DFT results

We ran r²SCAN on a-SiO2 covered by Tl3Nb (remark: a learned potential made the glass) and found that its effective work function of the metal on the dielectric is 3.736 eV, its vacuum work function of the electrode cleaved from the insulator is 3.696 eV and its unrelaxed work of separation is 0.085 J/m^2.

When ReY on amorphous ZrO2 is calculated with r²SCAN (remark: a learned potential made the glass; this method failed a lab check: effective work function on HfO₂), the effective work function of the metal on the dielectric is 3.526 eV.

When a-ZrO2 covered by Re3Nb is calculated with r²SCAN (remark: a learned potential made the glass; this method failed a lab check: effective work function on HfO₂), the effective work function of the metal on the dielectric is 4.004 eV.

When a-ZrO2 covered by Ga3Mo is calculated with r²SCAN (remark: a learned potential made the glass; this method failed a lab check: effective work function on HfO₂), the effective work function of the metal on the dielectric is 3.968 eV.

When a-ZrO2 covered by crystalline Mo3NbC4, with 7 interfacial O atoms per nm² is calculated with r²SCAN (remark: a learned potential made the glass; this method failed its lab check), the effective work function of the metal on the dielectric is 4.539 eV.

We ran r²SCAN on a-Al2O3 covered by largely disordered BeTl, with 7 interfacial O atoms per nm² (remark: a learned potential made the glass; this method failed its lab check) and found that its effective work function of the metal on the dielectric is 4.305 eV.

When a-HfSiO4 covered by crystalline Ti3HfN4, with 7 interfacial O atoms per nm² is calculated with r²SCAN (remark: a learned potential made the glass; this method failed its lab check), the effective work function of the metal on the dielectric is 5.656 eV.

When largely disordered Mg3Ba on amorphous HfO2 with 4.5 O/nm² between them is calculated with r²SCAN (remark: a learned potential made the glass; this method failed its lab check), the effective work function of the metal on the dielectric is 3.265 eV.

We ran r²SCAN on crystalline ZrN on amorphous HfO2 with 7 O/nm² between them (remark: a learned potential made the glass; this method failed its lab check) and found that its effective work function of the metal on the dielectric is 4.503 eV.

We ran r²SCAN on Ti3Co on amorphous SiO2 (remark: a learned potential made the glass) and found that its effective work function of the metal on the dielectric is 3.663 eV, its vacuum work function of the electrode cleaved from the insulator is 3.442 eV and its unrelaxed work of separation is 2.946 J/m^2.

We ran r²SCAN on a-ZrO2 covered by NiW (remark: a learned potential made the glass; this method failed a lab check: effective work function on HfO₂) and found that its effective work function of the metal on the dielectric is 4.223 eV.

We ran r²SCAN on a-ZrO2 covered by crystalline Pt, with 4.5 interfacial O atoms per nm² (remark: a learned potential made the glass; this method failed its lab check) and found that its effective work function of the metal on the dielectric is 5.929 eV.

When a-Al2O3 covered by largely disordered NbTl, with 4.5 interfacial O atoms per nm² is calculated with r²SCAN (remark: a learned potential made the glass; this method failed its lab check), the effective work function of the metal on the dielectric is 4.604 eV.

We ran r²SCAN on a-ZrO2 covered by crystalline Al3Mo, with 4.5 interfacial O atoms per nm² (remark: a learned potential made the glass; this method failed its lab check) and found that its effective work function of the metal on the dielectric is 3.578 eV.

We ran r²SCAN on a-ZrO2 covered by crystalline Ru3Pd, with 4.5 interfacial O atoms per nm² (remark: a learned potential made the glass; this method failed its lab check) and found that its effective work function of the metal on the dielectric is 5.186 eV.

When a-Al2O3 covered by largely disordered LuW, with 4.5 interfacial O atoms per nm² is calculated with r²SCAN (remark: a learned potential made the glass; this method failed its lab check), the effective work function of the metal on the dielectric is 3.496 eV.